Within HISS, missing O atom near the interface of amorphous Al₂O₃ with amorphous In₃GaZn₂O₈ (mixed Ga/In/Zn coordination (1/1/1), 1.1 Å inside a-In₃GaZn₂O₈ from interface 1) (remark: one site in one model; one charge is only metastable; the glass itself may hold the carrier; includes a wider rearrangement of the stack; not converged with the cell's size; the same calculation in HSE06 missed its lab check) is found to have a defect level (+1/0) above E_V of a-In₃GaZn₂O₈ of 3.33 eV.
missing O atom near the interface of amorphous HfO₂ with amorphous In₃GaZn₂O₈ (mixed Ga/In/Zn coordination (1/2/1), 6.4 Å inside a-In₃GaZn₂O₈ from interface 1) was studied in r²SCAN (remark: one site in one model; a metastable level in HSE06; the glass itself may hold the carrier; not converged with the cell's size; the same calculation in HSE06 missed its lab check), where its defect level (+1/0) above E_V of a-In₃GaZn₂O₈ equals 1.08 eV.